Simulation summary

r²SCAN+U gives B2CrGaO6 in R-3, No. 148 (T/K = 300) an intragrain lattice thermal conductivity along a for a grain size of 100 nm of 14 W/m-K, a κL ∥ b (within one 100 nm grain) of 14 W/m-K and a c-axis lattice thermal conductivity of a single 100 nm grain of 12 W/m-K.
r²SCAN+U predicts that BaCoNb2O8 in P-1, No. 2 (T/K = 300) has an intragrain lattice thermal conductivity along a for a grain size of 100 nm of 1.3 W/m-K, a κL ∥ b (within one 100 nm grain) of 2.1 W/m-K and a c-axis lattice thermal conductivity of a single 100 nm grain of 1.1 W/m-K.
DFT-r2SCAN predicts that B36CCa3Si9 in R3m, No. 160 (T/K = 600) has an intragrain lattice thermal conductivity along a for a grain size of 100 nm of 7.1 W/m-K, a κL ∥ b (within one 100 nm grain) of 7.1 W/m-K and a c-axis lattice thermal conductivity of a single 100 nm grain of 6.6 W/m-K.
r²SCAN+rVV10 gives AlBa2ScTe5 in Cmc2_1, No. 36 (T/K = 600) an intragrain lattice thermal conductivity along a for a grain size of 100 nm of 1.1 W/m-K, a κL ∥ b (within one 100 nm grain) of 0.31 W/m-K and a c-axis lattice thermal conductivity of a single 100 nm grain of 0.45 W/m-K.
DFT-r2SCAN gives CuAuS4 in P2/c (at 300 K) an intragrain lattice thermal conductivity along a for a grain size of 100 nm of 4.1 W/m-K, a κL ∥ b (within one 100 nm grain) of 2.0 W/m-K and a c-axis lattice thermal conductivity of a single 100 nm grain of 4.2 W/m-K.
DFT-r2SCAN gives LiRhS2 in P-3m1, No. 164 (T/K = 300) an intragrain lattice thermal conductivity along a for a grain size of 100 nm of 11 W/m-K, a κL ∥ b (within one 100 nm grain) of 11 W/m-K and a c-axis lattice thermal conductivity of a single 100 nm grain of 1.3 W/m-K.
DFT-r2SCAN predicts that O7SrV2Zn in P2_1/c, No. 14 (T/K = 300) has an intragrain lattice thermal conductivity along a for a grain size of 100 nm of 1.4 W/m-K, a κL ∥ b (within one 100 nm grain) of 2.0 W/m-K and a c-axis lattice thermal conductivity of a single 100 nm grain of 1.5 W/m-K.
r²SCAN+rVV10 predicts that Bi2MgSe4 in R-3m, No. 166 (T/K = 300) has an intragrain lattice thermal conductivity along a for a grain size of 100 nm of 2.0 W/m-K, a κL ∥ b (within one 100 nm grain) of 2.0 W/m-K and a c-axis lattice thermal conductivity of a single 100 nm grain of 0.39 W/m-K.
DFT-r2SCAN predicts that YOF (yttrium oxide fluoride) in Pbca, No. 61 (T/K = 600) has an intragrain lattice thermal conductivity along a for a grain size of 100 nm of 2.8 W/m-K, a κL ∥ b (within one 100 nm grain) of 2.3 W/m-K and a c-axis lattice thermal conductivity of a single 100 nm grain of 2.4 W/m-K.
DFT-r2SCAN gives AgF6MgRh in P-31c, No. 163 (T/K = 600) an intragrain lattice thermal conductivity along a for a grain size of 100 nm of 1.4 W/m-K, a κL ∥ b (within one 100 nm grain) of 1.4 W/m-K and a c-axis lattice thermal conductivity of a single 100 nm grain of 0.60 W/m-K.
DFT-r2SCAN gives α-thorium(IV) silicate (T/K = 600) an intragrain lattice thermal conductivity along a for a grain size of 100 nm of 4.8 W/m-K, a κL ∥ b (within one 100 nm grain) of 4.8 W/m-K and a c-axis lattice thermal conductivity of a single 100 nm grain of 5.7 W/m-K.
DFT-r2SCAN predicts that Cu2O3 in R-3c (at 600 K) has an intragrain lattice thermal conductivity along a for a grain size of 100 nm of 8.0 W/m-K, a κL ∥ b (within one 100 nm grain) of 8.0 W/m-K and a c-axis lattice thermal conductivity of a single 100 nm grain of 8.7 W/m-K.
r²SCAN+rVV10 gives SbBO3 in P21/c (at 300 K) an intragrain lattice thermal conductivity along a for a grain size of 100 nm of 2.1 W/m-K, a κL ∥ b (within one 100 nm grain) of 1.4 W/m-K and a c-axis lattice thermal conductivity of a single 100 nm grain of 1.7 W/m-K.
r²SCAN+U gives Ca2F8Mo in C2/m, No. 12 (T/K = 300) an intragrain lattice thermal conductivity along a for a grain size of 100 nm of 1.7 W/m-K, a κL ∥ b (within one 100 nm grain) of 3.9 W/m-K and a c-axis lattice thermal conductivity of a single 100 nm grain of 1.7 W/m-K.
DFT-r2SCAN gives MnCr2S4 (manganese thiochromite) in C2/m, No. 12 (T/K = 600) an intragrain lattice thermal conductivity along a for a grain size of 100 nm of 1.5 W/m-K, a κL ∥ b (within one 100 nm grain) of 3.5 W/m-K and a c-axis lattice thermal conductivity of a single 100 nm grain of 2.1 W/m-K.
DFT-r2SCAN gives NaNd2IrO6 in P21/c (at 600 K) an intragrain lattice thermal conductivity along a for a grain size of 100 nm of 1.4 W/m-K, a κL ∥ b (within one 100 nm grain) of 1.6 W/m-K and a c-axis lattice thermal conductivity of a single 100 nm grain of 1.4 W/m-K.
DFT-r2SCAN predicts that Ca7Mg2N6 in C2/m, No. 12 (T/K = 300) has an intragrain lattice thermal conductivity along a for a grain size of 100 nm of 2.1 W/m-K, a κL ∥ b (within one 100 nm grain) of 1.8 W/m-K and a c-axis lattice thermal conductivity of a single 100 nm grain of 2.0 W/m-K.
DFT-r2SCAN predicts that double perovskite CaO6Sr2Te (T/K = 300) has an intragrain lattice thermal conductivity along a for a grain size of 100 nm of 1.9 W/m-K, a κL ∥ b (within one 100 nm grain) of 1.9 W/m-K and a c-axis lattice thermal conductivity of a single 100 nm grain of 2.1 W/m-K.
DFT-r2SCAN gives Cu2EuGaO7Sr2 in Ima2, No. 46 (T/K = 600) an intragrain lattice thermal conductivity along a for a grain size of 100 nm of 1.2 W/m-K, a κL ∥ b (within one 100 nm grain) of 1.9 W/m-K and a c-axis lattice thermal conductivity of a single 100 nm grain of 2.1 W/m-K.
DFT-r2SCAN gives AlCrO6Pt in P4_2nm, No. 102 (T/K = 600) (remark: metallic, and in good metals electrons carry most of the heat; the lattice part leaves out scattering by electrons, so may be too high) an intragrain lattice thermal conductivity along a for a grain size of 100 nm of 7.5 W/m-K, a κL ∥ b (within one 100 nm grain) of 7.5 W/m-K and a c-axis lattice thermal conductivity of a single 100 nm grain of 8.4 W/m-K.
DFT-r2SCAN predicts that SrAl2Ge2O8 in P-3 (at 300 K) has an intragrain lattice thermal conductivity along a for a grain size of 100 nm of 3.9 W/m-K, a κL ∥ b (within one 100 nm grain) of 3.9 W/m-K and a c-axis lattice thermal conductivity of a single 100 nm grain of 2.8 W/m-K.
r²SCAN+rVV10 predicts that NbOI2 (niobium oxydiiodide) in C2, No. 5 (T/K = 300) has an intragrain lattice thermal conductivity along a for a grain size of 100 nm of 0.95 W/m-K, a κL ∥ b (within one 100 nm grain) of 14 W/m-K and a c-axis lattice thermal conductivity of a single 100 nm grain of 6.8 W/m-K.
DFT-r2SCAN predicts that Ca2CuO6Ru in P2_1/c, No. 14 (T/K = 600) has an intragrain lattice thermal conductivity along a for a grain size of 100 nm of 2.2 W/m-K, a κL ∥ b (within one 100 nm grain) of 2.2 W/m-K and a c-axis lattice thermal conductivity of a single 100 nm grain of 2.3 W/m-K.
DFT-r2SCAN gives Gd7LuO12 in I2_12_12_1, No. 24 (T/K = 600) an intragrain lattice thermal conductivity along a for a grain size of 100 nm of 3.2 W/m-K, a κL ∥ b (within one 100 nm grain) of 3.2 W/m-K and a c-axis lattice thermal conductivity of a single 100 nm grain of 3.1 W/m-K.